Compound	Symmetry	Functional	Result
MgPuO4	P21/c, No. 14	DFT-r2SCAN	conduction-band density-of-states effective mass 4.4 m₀; effective conduction band density of states (300 K) 2.3e+20 cm⁻³; energy offset of the next same-spin conduction band 0.09 eV; ΔE from CBM to opposite-spin CBM 0.83 eV; mh* 4.6 m₀; density of states effective mass of holes 3.1 m₀
In4Sn3O12	P1, No. 1	DFT-r2SCAN	conduction-band density-of-states effective mass 0.20 m₀; effective conduction band density of states (300 K) 2.2e+18 cm⁻³; splitting between the lowest and second-lowest conduction bands 2.11 eV; mh* 20 m₀; density of states effective mass of holes 15 m₀; effective density of states at the valence band edge at room temperature 1.5e+21 cm⁻³
Tl3MoBr2Cl6	P-1	r²SCAN+U+rVV10	conduction-band density-of-states effective mass 2.4 m₀; effective conduction band density of states (300 K) 9.5e+19 cm⁻³; energy offset of the next same-spin conduction band 0.00 eV; mh* 2.6 m₀; density of states effective mass of holes 4.6 m₀; effective density of states at the valence band edge at room temperature 2.5e+20 cm⁻³
Cs2TlF5	C2/m, No. 12	DFT-r2SCAN	conduction-band density-of-states effective mass 0.85 m₀; effective conduction band density of states (300 K) 2e+19 cm⁻³; splitting between the lowest and second-lowest conduction bands 1.53 eV; mh* 41 m₀; density of states effective mass of holes 24 m₀; effective density of states at the valence band edge at room temperature 2.9e+21 cm⁻³
K3PbMg2Cl9	P-3m1, No. 164	r²SCAN+rVV10	conduction-band density-of-states effective mass 2.7 m₀; effective conduction band density of states (300 K) 1.1e+20 cm⁻³; splitting between the lowest and second-lowest conduction bands 0.11 eV; mh* 3.5 m₀; density of states effective mass of holes 5.3 m₀; effective density of states at the valence band edge at room temperature 3e+20 cm⁻³
Ba2IrH5	I4mm	DFT-r2SCAN	conduction-band density-of-states effective mass 1.9 m₀; effective conduction band density of states (300 K) 6.5e+19 cm⁻³; splitting between the lowest and second-lowest conduction bands 0.66 eV; mh* 1.9 m₀; density of states effective mass of holes 5.0 m₀; effective density of states at the valence band edge at room temperature 2.8e+20 cm⁻³
LiMg2RuH7	P63/mmc	DFT-r2SCAN	conduction-band density-of-states effective mass 1.8 m₀; effective conduction band density of states (300 K) 6e+19 cm⁻³; splitting between the lowest and second-lowest conduction bands 0.47 eV; mh* 5.9 m₀; density of states effective mass of holes 10 m₀; effective density of states at the valence band edge at room temperature 8.2e+20 cm⁻³
Rb2Ca2NpO6	C2/m, No. 12	DFT-r2SCAN	conduction-band density-of-states effective mass 8.0 m₀; effective conduction band density of states (300 K) 5.7e+20 cm⁻³; energy offset of the next same-spin conduction band 0.00 eV; ΔE from CBM to opposite-spin CBM 0.11 eV; density of states effective mass of holes 30 m₀; effective density of states at the valence band edge at room temperature 4.2e+21 cm⁻³
mullite-type Bi2Ga4O9	-	DFT-r2SCAN	conduction-band density-of-states effective mass 0.71 m₀; effective conduction band density of states (300 K) 1.5e+19 cm⁻³; splitting between the lowest and second-lowest conduction bands 0.71 eV; mh* 4.4 m₀; density of states effective mass of holes 9.2 m₀; effective density of states at the valence band edge at room temperature 7e+20 cm⁻³
KLaZrO4	P-421m, No. 113	DFT-r2SCAN	conduction-band density-of-states effective mass 1.5 m₀; effective conduction band density of states (300 K) 4.6e+19 cm⁻³; splitting between the lowest and second-lowest conduction bands 0.08 eV; mh* 15 m₀; density of states effective mass of holes 16 m₀; effective density of states at the valence band edge at room temperature 1.6e+21 cm⁻³
LiY2AgTe4	P2/m, No. 10	r²SCAN+rVV10	conduction-band density-of-states effective mass 0.71 m₀; effective conduction band density of states (300 K) 1.5e+19 cm⁻³; splitting between the lowest and second-lowest conduction bands 0.04 eV; mh* 0.40 m₀; density of states effective mass of holes 1.0 m₀; effective density of states at the valence band edge at room temperature 2.6e+19 cm⁻³
K3Al2Bi3	Cmcm	r²SCAN+rVV10	conduction-band density-of-states effective mass 0.59 m₀; effective conduction band density of states (300 K) 1.1e+19 cm⁻³; splitting between the lowest and second-lowest conduction bands 0.88 eV; mh* 0.54 m₀; density of states effective mass of holes 0.66 m₀; effective density of states at the valence band edge at room temperature 1.3e+19 cm⁻³